formula; space group; method; result
Ga₈Fe₄La; I4/mmm; r2SCAN with spin–orbit coupling; "magnetic anisotropy constant 0.50 MJ/m³; magnetic anisotropy energy 0.16 meV per magnetic atom"
NiGe in contact with InAlP₂ (001); -; r²SCAN; interface energy 0.99 J/m²